Calculations on an O atom (bonded to 2 In and 1 Ga; 3.99 Å from the defect) at an O vacancy holding one H (charge -1; as H on metal; the missing O was bonded to 1 In, 1 Ga and 2 Zn; nearest metals Ga at 1.2 Å, Ga at 1.7 Å, Ga at 2.8 Å, Zn at 3.0 Å and In at 3.3 Å) in amorphous InGaZnO₄ cooled from the melt at 3 K/ps with LAK on r²SCAN geometries (remark: such values missed their lab check; a learned potential made the glass; it may ionize in a larger cell; metals trap two of the electrons, and in HSE06 such forms are almost never as stable as charge +1) yield a ¹⁷O quadrupolar coupling constant C_Q of 4.35 MHz.